Ru(CH2CHCH2)2 adsorbed on Ru(0001) by rev-vdW-DF2 → shortest bond from adsorbate Ru to surface Ru 2.37 Å, shortest bond from adsorbate C to surface Ru 2.16 Å, longest C-C bond length within the adsorbate 1.46 Å, longest Ru-C bond length within the adsorbate 2.20 Å, Ru-H bond length within the adsorbate 1.87 Å, C-H bond length within the adsorbate 1.17 Å